Simulation summary

Task: estimate the RPBE on rev-vdW-DF2 geometries result for one Pd atom on a substrate-free 1H-NbS₂ single layer with an isolated S vacancy in the upper atomic plane of S (remark: the same calculation in r2SCAN+rVV10 missed its lab check).
Answer: binding energy at the most stable site, relative to the free atom (positive = bound) 2.74 eV, saddle-point energy for permeation relative to the free atom -0.85 eV, most favorable site energy, adatom on the perfect sheet as reference -0.29 eV and ETS for penetration vs. adatom on the pristine sheet 1.60 eV

Q: What does r2SCAN-D4//ωB97X-D3(BJ) give for the reactant complex of the gas-phase reaction WF6 + SiH(NH2)3 → WHF5 + SiF(NH2)3 (singlet; second reactant: a molecular model of a hydride on nitride; surface modeled: silicon nitride) (remark: not checked against measurements)?
A: The H_rel (298 K, separated reactants as zero) is -41.5 kJ/mol.